DFT results

| Compound | Case | Method | Remark | Result |
|---|---|---|---|---|
| orthorhombic Hf0.5Zr0.5O2(100) on amorphous SiO2 | O vacancy with 2 La in place of Hf and Zr beside it (charge -2; 0.8 Å into the orthorhombic Hf0.5Zr0.5O2 from the interface; nearest its centre are La at 1.7 Å, O at 1.9 Å and La at 1.9 Å) in a stack | PBEsol on HSE06 geometries | atoms' shifts narrowly missed their lab check; one small model of the interface; the alloy is an ordered stand-in | defect-induced initial-state ΔE$_{B}$(Si 2p) for one atom at a distance of 3.7 Å from the defect center -0.39 eV; defect-induced initial-state ΔE$_{B}$(O 1s) for one atom at a distance of 3.9 Å from the defect center -0.83 eV; defect-induced initial-state ΔE$_{B}$(O 1s) for one atom at a distance of 4.0 Å from the defect center -0.63 eV; defect-induced initial-state ΔE$_{B}$(Si 2p) for one atom at a distance of 4.0 Å from the defect center -0.57 eV; defect-induced initial-state ΔE$_{B}$(Si 2p) for one atom at a distance of 4.3 Å from the defect center -0.48 eV; defect-induced initial-state ΔE$_{B}$(O 1s) for one atom at a distance of 4.4 Å from the defect center -0.02 eV |
| SiO$_{2}$ on the polar planes of SiC (4H polytype) | Si dangling bond (backed by three C) with B in place of the Si (charge 0; 1.2 Å into the 4H-SiC from the interface at the Si face (0001) of 4H-SiC; nearest its centre are B at 0.0 Å, C at 1.6 Å and C at 1.6 Å) in a stack | PBEsol on HSE06 geometries | atoms' shifts narrowly missed their lab check; one small model of the interface | defect-induced Si 2p XPS binding energy shift in the initial-state approximation for the one atom of the higher-valued of 2 types located 3.0 Å from the center of the defect 0.02 eV; initial-state contribution to the defect-induced Si 2p binding-energy shift ΔE$_{B}$, averaged over 2 atoms at a distance of 3.1 Å from the defect center 0.03 eV; initial-state contribution to the defect-induced C 1s binding-energy shift ΔE$_{B}$, averaged over 3 atoms at a distance of 3.2 Å from the defect center -0.01 eV; defect-induced initial-state ΔE$_{B}$(Si 2p) for one atom at a distance of 3.3 Å from the defect center 0.09 eV; defect-induced initial-state ΔE$_{B}$(O 1s) for one atom at a distance of 3.4 Å from the defect center -0.09 eV |